Computed values

An In atom (bonded to 6 O; to 5 O without the defect; 2.90 Å from the defect) at an O vacancy (charge +2; the missing O was bonded to 4 In; nearest metals In at 1.8 Å, In at 2.4 Å, In at 2.9 Å, In at 3.0 Å and Zn at 3.2 Å) in amorphous In-Zn mixed oxide with a molar In-to-Zn ratio of 5:1 was studied in r2SCAN (remark: not checked against measurements; a learned potential made the glass; without the cell's charged background, about 0.2 eV higher per unit of positive charge; with the core hole its sign may differ), where its initial-state In 1s binding-energy shift (relative to its element's mean in the defect-free film) equals 0.40 eV and its initial-state In 1s binding-energy shift (relative to the same atom without the defect) equals 0.12 eV.
An In atom (bonded to 6 O; 3.60 Å from the defect) at an O vacancy (charge +2; the missing O was bonded to 2 In and 2 Ga; nearest metals Ga at 2.2 Å, Ga at 2.3 Å, In at 2.3 Å, In at 2.4 Å and Ga at 3.6 Å) in amorphous In-Ga mixed oxide with a molar In-to-Ga ratio of 3:1 was studied in r2SCAN (remark: not checked against measurements; a learned potential made the glass; without the cell's charged background, about 0.2 eV higher per unit of positive charge; with the core hole its sign may differ), where its initial-state In 1s binding-energy shift (relative to its element's mean in the defect-free film) equals 0.44 eV and its initial-state In 1s binding-energy shift (relative to the same atom without the defect) equals 0.27 eV.